Computed values

According to r2SCAN+SOC, the (101) facet of V₈Sn intermetallic (I4/mmm, #139) (film 5.8 angstroms in thickness) has a work function of 3.77 eV.

At the v2-sregTM level, Pt₅S₄Se₃Te₃ (P1, #1) shows a density of states within about 0.4 eV of the Fermi level of 0.248 states/eV per atom.